Relaxed structures from a DFT study of C on O's site next to a vacancy of O in HfO2 (Pca21); on the O site with 3 Hf at a mean 2.10 Å and the O site with 4 Hf at a mean 2.18 Å

They can include metastable forms, forms that only their symmetry keeps from distorting, and reference structures, such as a clean host or a free molecule. Many lattices were held, and may come from another functional. Learned potentials proposed many of the starting structures, and made any amorphous part.

A supercell with the defect (1 C, 48 Hf and 94 O atoms, charge +3, net moment 1 μB), relaxed in HSE06:
143
Lattice="-5.2461 -10.0602 5.0588 -5.2461 5.0301 -10.1176 5.2461 -5.0301 -10.1176" pbc="T T T"
Hf -0.208 -1.187 -17.698
O -1.433 -4.832 -16.459
O -1.518 0.13 -16.436
O -0.839 -2.266 -15.92
Hf -2.41 -6.217 -15.165
Hf 0.173 -3.88 -15.166
Hf -2.369 -1.171 -15.049
O -3.875 -0.119 -13.996
O -3.825 -5.243 -13.896
O -1.214 -4.846 -13.907
O -1.202 0.176 -13.888
O -4.539 -7.892 -13.365
O -1.904 -7.213 -13.367
O -4.511 -2.883 -13.352
O 0.708 -2.851 -13.374
O -1.9 -2.185 -13.327
Hf -2.807 -8.896 -12.642
Hf -5.411 -6.243 -12.588
Hf -0.172 -6.207 -12.619
Hf -2.786 -3.87 -12.596
Hf 2.438 -3.844 -12.635
Hf -0.139 -1.171 -12.604
Hf -2.782 1.175 -12.622
O -4.093 -10.253 -11.37
O -1.443 -9.884 -11.376
O -4.043 -5.224 -11.362
O -1.411 -4.854 -11.379
O 3.831 -4.82 -11.37
O -4.023 -0.191 -11.416
O -1.396 0.193 -11.382
O 1.211 -5.209 -11.321
O -6.044 -7.282 -10.879
O -5.967 -2.199 -10.875
O -3.367 -7.878 -10.845
O -0.725 -7.204 -10.819
O -3.329 -2.863 -10.819
O 1.916 -2.838 -10.84
O -0.701 -2.161 -10.828
O -3.319 2.169 -10.821
Hf -2.461 -11.248 -10.1
Hf -5.067 -8.89 -10.092
Hf 0.155 -8.908 -10.146
Hf -2.473 -6.198 -10.123
Hf 2.791 -6.203 -10.091
Hf -5.08 -3.859 -10.092
Hf 0.171 -3.815 -10.096
Hf -2.453 -1.161 -10.112
Hf -5.069 1.191 -10.133
O -6.481 -4.878 -8.87
O -1.236 -4.81 -8.882
O -3.856 -0.186 -8.867
O -6.481 0.189 -8.874
O -1.213 0.209 -8.872
O -3.841 -10.252 -8.844
O -1.213 -9.872 -8.842
O -3.839 -5.221 -8.841
O 4.037 -4.839 -8.847
O 1.412 -5.195 -8.714
O 0.733 -7.919 -8.403
O -1.911 -12.213 -8.279
O -4.522 -7.883 -8.314
O -7.155 -7.223 -8.324
O -1.897 -7.204 -8.303
O 3.317 -7.218 -8.328
O -4.527 -2.87 -8.291
O 0.728 -2.826 -8.318
O -7.141 -2.185 -8.337
O -1.914 -2.157 -8.308
O -4.562 2.173 -8.316
Hf 2.477 -8.946 -7.706
Hf -0.184 -6.233 -7.747
Hf -0.167 -11.234 -7.58
Hf -2.79 -8.896 -7.592
Hf -5.415 -6.196 -7.58
Hf -8.046 -3.854 -7.592
Hf -2.777 -3.849 -7.579
Hf 2.508 -3.764 -7.609
Hf -5.417 -1.177 -7.596
Hf -0.183 -1.142 -7.608
Hf -2.815 1.187 -7.595
O -4.012 -10.215 -6.317
O 1.256 -10.097 -6.318
O -1.389 -9.832 -6.292
O -9.272 -5.195 -6.314
O -4.001 -5.207 -6.323
O -1.258 -4.918 -6.314
O -6.643 -4.829 -6.331
O -4.036 -0.196 -6.322
O -1.415 0.221 -6.336
C 1.084 -6.966 -5.944
O -0.682 -12.183 -5.762
O -3.224 -7.854 -5.786
O -5.926 -7.187 -5.778
O -0.288 -7.241 -5.832
O 1.813 -3.038 -5.779
O -3.291 -2.883 -5.766
O -8.582 -2.819 -5.807
O -5.932 -2.157 -5.781
O -0.725 -2.108 -5.805
O -3.373 2.184 -5.787
Hf -2.459 -11.22 -5.073
Hf -5.074 -3.844 -5.052
Hf -2.469 -1.142 -5.068
Hf 0.183 -13.899 -5.046
Hf -5.057 -8.86 -5.042
Hf -7.69 -6.19 -5.047
Hf -2.503 -6.133 -5.02
Hf 0.15 -9.051 -4.924
Hf 0.031 -3.67 -4.853
O -3.823 -10.228 -3.797
O -9.084 -5.216 -3.793
O -3.839 -5.217 -3.8
O -1.254 -4.872 -3.76
O -6.454 -4.843 -3.793
O -3.844 -0.198 -3.767
O -1.244 0.203 -3.792
O -1.216 -9.932 -3.742
O -1.858 -7.265 -3.354
O -1.901 -12.229 -3.284
O -4.519 -7.874 -3.252
O -1.842 -2.229 -3.333
O -7.167 -7.199 -3.249
O -4.53 -2.855 -3.246
O 0.715 -2.807 -3.165
Hf -2.795 -8.894 -2.51
Hf -5.444 -6.216 -2.514
Hf -0.17 -6.226 -2.52
Hf -2.807 -3.838 -2.506
Hf -0.196 -1.101 -2.49
O -4.027 -10.285 -1.261
O -4.036 -5.225 -1.281
O -1.403 -4.856 -1.269
O -1.423 -9.912 -1.244
O -3.343 -7.901 -0.739
O -5.967 -7.201 -0.707
O -3.333 -2.85 -0.741
O -0.734 -2.153 -0.721
Hf -2.477 -11.259 0.016
Hf -5.084 -8.892 0.001
Hf -2.45 -6.227 -0.022
O -3.838 -5.259 1.245
O -3.857 -10.255 1.266
O -4.544 -7.889 1.807
